When the band of the O-H stretch of weakly hydrogen-bonded OH bonded to Si (the higher in wavenumber of 2 such; 2 modes per cell) at the reacting site before the step O-H* + Hf(MeCp)2Me(OMe) → O-Hf(MeCp)2Me* + MeOH on (101) surface of α-cristobalite SiO₂ with 4.9 Q³ silanols/nm² (1.6 nm² supercell) is calculated with PBEsol (remark: not checked against measurements; rough, from few k-points), the infrared band strength per cell, summed over the two in-plane axes is 810 km/mol. When the band of the symmetric B-H stretch of BH2 bonded to two Si (one mode per cell) at the reacting site after the step BH3(g) → BH2* + H* (at neighbouring atoms of two dimers in one row (bare Si and bare Si)) on otherwise H-covered Si(001)-2×1 (2.4 nm² cell) is calculated with PBEsol (remark: not checked against measurements; the product may have lower forms; rough, from few k-points), the infrared band strength per cell, summed over the two in-plane axes is 140 km/mol. We ran PBEsol on the band of the rock of CH3 bonded to N (the 2nd highest in wavenumber of 3 such; 3 modes per cell) at the reacting site after the step O-H* + Hf(NMe2)4 → O-Hf(NMe2)3* + HNMe2 on β-Si3N4(0001) with 6.0 OH and 6.0 NH per nm² (1.5 nm² cell) (remark: not checked against measurements; the product may have lower forms) and found that its infrared intensity per cell for polarization perpendicular to the surface is 2.8 km/mol. We ran rev-vdW-DF2 on the band of the symmetric Mo-N stretch of NH2 bonded to two Mo (one mode per cell) at the reacting site before the step NH2* → NH* + H* (earlier: NH2 is adsorbed alone) on adsorbate-free Mo(110) (1.1 nm² supercell) (remark: not checked against measurements) and found that its infrared intensity per cell for polarization perpendicular to the surface is 0.7 km/mol. We ran r2SCAN+rVV10 on the band of the Ru-O stretch of O bonded to C and Ru (2 modes per cell) at the reacting site after the step Cu(acac)2 → Cu(acac)* + acac* on adsorbate-free Ru(0001) (1.0 nm² supercell) (remark: not checked against measurements; the product may have lower forms) and found that its infrared intensity per cell for polarization perpendicular to the surface is 1.4 km/mol.